{"compound": "trigonal NiAgCu2Al6", "space_group": "P3m1", "method": "r²SCAN+rVV10", "electronic density of states near the Fermi level (within about 0.2 eV) [states/eV per atom]": 0.245}
{"compound": "HfZrIr4", "space_group": "F-43m", "method": "optB88-vdW", "E_f [eV/atom]": -0.69}
{"compound": "orthorhombic InGa6As7", "space_group": "Imm2", "system": "germanium substitutional on gallium (site 2 of 3), 1-in-12 replacement", "method": "r2SCAN", "remark": "doubtful", "energy of substitution [eV]": 1.57}
{"compound": "orthorhombic MgZn4O5(010) slab", "space_group": "Immm", "system": "d_slab = 6.4 Å", "method": "r2SCAN", "surface formation energy [J m-2]": 0.90}
{"compound": "cubic SrLaAgIn(110) slab", "space_group": "F-43m", "system": "d_slab = 8.2 Å", "method": "r2SCAN", "surface formation energy [J m-2]": 0.69}
{"compound": "rhombohedral In5N2As2Sb", "space_group": "R3m", "method": "PET-OMAD-S (machine-learned potential)", "lowest zone-center optical phonon frequency (negative if imaginary) [cm⁻¹]": 24.04}
{"compound": "monoclinic PtTa2S2Se4", "space_group": "C2/m", "system": "two-dimensional crystal, N = 2 layers", "method": "r²SCAN-L", "remark": "doubtful", "vacuum work function [eV]": 5.13}
{"compound": "monoclinic Sr6Te5Se", "space_group": "C2/m", "method": "MACE-MPA-0 (machine-learned potential)", "cell volume per atom [A^3/atom]": 36.8}